alpha-WSi2 was studied in DFT-r2SCAN, where its smallest eigenvalue of the plasma frequency tensor equals 2.62 eV, its ratio of the two largest principal plasma energies (smaller/larger) equals 0.89, its solar absorptance α_s (flat surface) equals 57 %, its T_vis (daylight, 10 nm thick film) equals 26 %, its −ε_1/ε_2 at 633 nm equals 0.00 and its reflectance at 633 nm equals 44 %.
Cu2Te3 (Pmma) (wavelength: 633, thickness: 10) was studied in DFT-r2SCAN, where its smallest eigenvalue of the plasma frequency tensor equals 2.92 eV, its ratio of the two largest principal plasma energies (smaller/larger) equals 0.75, its reflectance at 633 nm equals 40 %, its −ε_1/ε_2 at 633 nm equals 0.00, its lightness L* equals 69 and its a* value equals -5.